First-principles data

* trigonal ordered ZrW0.5Mo0.5S4 (space group P3m1): GFN1-xTB (tight binding) (remark: doubtful: it relaxed to a cell whose proportions differ from the given one's by over 8%; without LO-TO splitting) maximum zone-center phonon frequency (no LO-TO splitting) 392 cm-1
* tetragonal Nb4VN5 (space group I4/mmm): r2SCAN formation energy from the elements -1.15 eV/atom
* monoclinic AgPt3Au2 (space group C2): r2SCAN lattice constant a 4.922 Å, b-axis lattice constant 8.566 Å, c-axis lattice parameter 4.858 Å, ρ 18.49 g cm⁻³, average nearest-neighbor distance 2.790 Å, β (conventional cell) 107.6 deg
* hexagonal CdS (space group P63/mmc): GW (G0W0@PBE) calculated VBM–CBM gap 1.44 eV; vs experimental value: CdS (wurtzite, P63mc): band gap = 2.42 eV (at Γ)
* IrTe2 (space group C2/m), +2% biaxial strain in the (001) plane: PW91 D(E) averaged from about 0.2 eV below to about 0.2 eV above EF 0.238 states/eV per atom, strain energy Es 10.60 meV per atom, mean in-plane stress (negative in compression) 3.297 GPa
* rhombohedral Ti3VO6 (space group R3), [11-20] axis strained by +2.25%, remaining dimensions unchanged: PBEsol (remark: doubtful) D(E) averaged from about 0.2 eV below to about 0.2 eV above EF 0.276 states/eV per atom
* HfNbTe4, atomically thin sheet: PBEsol D(E) averaged from about 0.2 eV below to about 0.2 eV above EF 0.552 states/eV per atom
* Mg2ZnO3 (space group P-3m1), +1.6% uniaxial strain along [0001]: AM05+U low-frequency dielectric constant 14.1
* bcc Nb: revPBE D(E) averaged from about 0.2 eV below to about 0.2 eV above EF 1.567 states/eV per atom, Fermi-surface average of vF 5.440 10⁵ m/s
* ZrTe2, sheet, -1.5% biaxial strain in its plane: PBEsol average nearest-neighbor distance 2.873 Å, height difference Δz between the highest and lowest atoms 3.684 Å, shortest center-to-vertex distance in the Zr coordination polyhedron 2.873 Å, largest Zr–ligand distance in the first coordination shell 2.873 Å
* trigonal Ga2AlN3 (space group P3m1), ε_biax = +1.5% in the (0001) plane: PBEsol lowest optical-branch frequency at the BZ center (negative for an imaginary mode) 124.7 cm-1
* tetragonal Co2PdPtCu4 (space group P4mm), fixed Co2NiPtCu4 cell: PBE D(E) averaged from about 0.2 eV below to about 0.2 eV above EF 0.695 states/eV per atom, spin polarization near EF -49.06 %, maximum atom-resolved spin moment 1.773 Bohr magnetons